* Ge•(Si₂Ge) dangling bond near the relaxed Si0.25Ge0.75(001)/SiO2 boundary, 0.9 Å into the Si0.25Ge0.75 from interface 1, total charge 0, reaction: Ge• + HF → Ge-F + H: hybrid DFT (HSE06) (remark: one path at one site in one model; an end point may not be fully relaxed; not checked against measurements) reaction energy from separated reactants to separated products 1.09 eV
* a Ge dangling bond (backed by two Si and one Ge) near the interface of SiO2 on relaxed Si0.75Ge0.25(001), 0.9 Å into the Si0.75Ge0.25 from interface 1, total charge 0, reaction: Ge• + HF → Ge-F + H: DFT (r2SCAN) (remark: one path at one site in one model; not checked against measurements) reaction energy from separated reactants to separated products 0.98 eV
* Si dangling bond with one Ge, one O and one Si neighbour near the interface of HfO2/SiO2 on (001)-oriented Si0.5Ge0.5 strained to Si, 0.7 Å into the Si0.5Ge0.5 from interface 1, the upper (001) face of Si0.5Ge0.5 against SiO2, total charge 0, reaction: Si• + H2 → Si-H + H: r2SCAN+rVV10 (remark: one path at one site in one model; the same calculation in HSE06 missed its lab check) reaction energy from separated reactants to separated products 1.09 eV
* trivalent germanium bonded to three other Ge atoms near the Ge(001)/GeO2 interface (nitrided GeO2), 0.9 Å into the Ge from interface 1, total charge 0, reaction: Ge• + H2 → Ge-H + H: HISS (remark: one path at one site in one model; not checked against measurements) reaction energy from separated reactants to separated products 1.38 eV
* an As dangling bond (backed by one Al, one Ga and one In) near the interface of Al2O3 on As-terminated In0.5Ga0.5As(001), 1.1 Å into the In0.5Ga0.5As from interface 1, the upper As-terminated (001) face of In0.5Ga0.5As against Al2O3, total charge 0, reaction: As• + H2 → As-H + H: HISS (remark: one path at one site in one model; not checked against measurements) reaction energy from separated reactants to separated products 1.65 eV
* dangling bond of N3≡Ga• type near the SiO2 interface with both polar faces of Al0.25Ga0.75N, 0.6 Å into the Al0.25Ga0.75N from interface 1, the metal face, (0001), of Al0.25Ga0.75N against SiO2, total charge 0, reaction: Ga• + HF → Ga-F + H: RPBE (remark: one path at one site in one model; not checked against measurements) reaction energy from separated reactants to separated products 1.08 eV
* a Si dangling bond (backed by two Si and one O) near the interface of Al2O3 on Si(001), 0.6 Å into the Si from interface 1, the upper (001) face of Si against Al2O3, total charge 0, reaction: Si• + HF → Si-F + H: r2SCAN+rVV10 (remark: one path at one site in one model; not checked against measurements) reaction energy from separated reactants to separated products 0.02 eV
* Si dangling bond back-bonded to three Si atoms near the Si2N2O/Si(001) interface, 1.0 Å into the Si from interface 2, total charge 0, reaction: Si• + H2 → Si-H + H: hybrid DFT (HSE06) (remark: one path at one site in one model; an end point may not be fully relaxed; this method missed its lab check) reaction energy from separated reactants to separated products 1.24 eV